PET-OMat-S (machine-learned potential) predicts that a (001) slab of LiBeN (space group No. 14) (4.7 Å thick layer) has an E<sub>surf</sub> of 2.4 J/m^2.

HSE06 predicts that a (110) slab of HfPtCuIn (space group No. 216) (6.8 Å thick layer) (remark: doubtful: it includes the strain energy of another functional's geometry) has an E<sub>surf</sub> of 1.6 J/m^2.

r2SCAN+SOC gives a (100) slab of ZrIrSi (space group No. 62) (6.5 Å thick layer) (remark: doubtful: it includes the strain energy of another functional's geometry) an E<sub>surf</sub> of 2.6 J/m^2.

r2SCAN gives the (110) surface of Mo5Ir4Rh (space group P4/mmm) (7.7 Å film) an E<sub>surf</sub> of 3.3 J/m^2.

HSE06 gives a (100) slab of CuSn<sub>2</sub> (space group No. 62) (8.0 Å thick layer) (remark: doubtful: it includes the strain energy of another functional's geometry) an E<sub>surf</sub> of 0.6 J/m^2.

HSE12s gives the (0001) surface of Ni3In (space group P63/mmc) (6.2 Å film) (remark: doubtful: it includes the strain energy of another functional's geometry) an E<sub>surf</sub> of 0.6 J/m^2.

HSE06 gives a (100) slab of SrPd<sub>2</sub>Au<sub>4</sub> (space group No. 139) (7.0 Å thick layer) (remark: doubtful: it includes the strain energy of another functional's geometry) an E<sub>surf</sub> of 0.9 J/m^2.

HISS gives a (001) slab of Ir<sub>5</sub>Rh<sub>4</sub> (space group No. 71) (11.4 Å thick layer) (remark: doubtful: it includes the strain energy of another functional's geometry) an E<sub>surf</sub> of 3.5 J/m^2.

PBEsol gives a (100) slab of TaWMo<sub>4</sub> (space group No. 65) (4.5 Å thick layer) an E<sub>surf</sub> of 3.1 J/m^2.

PBEsol predicts that a (0001) slab of Mg<sub>2</sub>PtSn (space group No. 194) (16.9 Å thick layer) has an E<sub>surf</sub> of 1.0 J/m^2.

r2SCAN gives a (10-10) slab of Y<sub>2</sub>SiSe (space group No. 166) (7.0 Å thick layer) an E<sub>surf</sub> of 1.6 J/m^2.

HISS gives the (100) surface of Ga3Al2P5 (space group Imm2) (5.8 Å film) (remark: doubtful: it includes the strain energy of another functional's geometry) an E<sub>surf</sub> of 1.1 J/m^2.

rev-vdW-DF2 predicts that the (001) surface of TiAu2Zn2 (space group Cmcm) (4.3 Å film) (remark: doubtful: it includes the strain energy of another functional's geometry) has an E<sub>surf</sub> of 1.2 J/m^2.

LAK predicts that a (010) slab of CaPb<sub>4</sub>S<sub>5</sub> (space group No. 71) (8.8 Å thick layer) (remark: doubtful: it includes the strain energy of another functional's geometry) has an E<sub>surf</sub> of 0.3 J/m^2.

HSE06 predicts that a (101) slab of MgSc<sub>4</sub>Al<sub>5</sub> (space group No. 123) (9.3 Å thick layer) (remark: doubtful: it includes the strain energy of another functional's geometry) has an E<sub>surf</sub> of 1.4 J/m^2.

PET-MAD-S 1.6+D3(BJ) (machine-learned potential) predicts that a (111) slab of Fr<sub>2</sub>PdBr<sub>6</sub> (space group No. 225) (18.6 Å thick layer) has an E<sub>surf</sub> of 0.2 J/m^2.

PET-OMat-S (machine-learned potential) gives a (001) slab of Hf<sub>3</sub>CoGe<sub>2</sub> (space group No. 62) (5.1 Å thick layer) an E<sub>surf</sub> of 1.6 J/m^2.

SG4 predicts that the (11-20) surface of SrLaCu2As2 (space group P-3m1) (4.2 Å film) (remark: doubtful: it includes the strain energy of another functional's geometry) has an E<sub>surf</sub> of 1.1 J/m^2.

PBEsol gives a (111) slab of Hf<sub>6</sub>Zr<sub>2</sub>N (space group No. 225) (10.3 Å thick layer) an E<sub>surf</sub> of 1.9 J/m^2.

PBEsol gives a (11-20) slab of rhombohedral KO<sub>3</sub>I (space group No. 160) (12.3 Å thick layer) an E<sub>surf</sub> of 0.2 J/m^2.

MACE-MPA-0 (machine-learned potential) predicts that a (110) slab of Sc<sub>4</sub>ZrRu<sub>5</sub> (space group No. 123) (6.8 Å thick layer) has an E<sub>surf</sub> of 1.9 J/m^2.

r2SCAN gives a (100) slab of PdAuAg (space group No. 5) (6.9 Å thick layer) an E<sub>surf</sub> of 1.1 J/m^2.

vdW-DF-cx gives the (110) surface of Ru4Ir4Co (space group I4/mmm) (11.3 Å film) (remark: doubtful: it includes the strain energy of another functional's geometry) an E<sub>surf</sub> of 3.9 J/m^2.

PET-MAD-S 1.6 (machine-learned potential) predicts that a (100) slab of Cs<sub>2</sub>SnCl<sub>2</sub>At<sub>2</sub> (space group No. 139) (8.3 Å thick layer) has an E<sub>surf</sub> of 0.2 J/m^2.